near-interface oxygen vacancy in a-SiO<sub>2</sub>/a-InGaZnO<sub>4</sub>, structural model 2, mixed Ga/In/Zn coordination (1/1/1), 3.4 Å inside a-InGaZnO<sub>4</sub> from interface 2; HSE (remark: one site in one model; a metastable level; the glass itself may hold the carrier; includes a wider rearrangement of the stack; a lower structure may be missing; this method missed its lab check; includes rebonding); charge transition level above the a-InGaZnO<sub>4</sub> VBM for +1 → +2, at the fixed geometry of the initial charge state: 1.14 eV; E(q = +2, geometry of q = +1) − E(q = +2, relaxed geometry): 1.32 eV; configuration coordinate displacement ΔQ for the +2/+1 transition: 6.6 amu^½ Å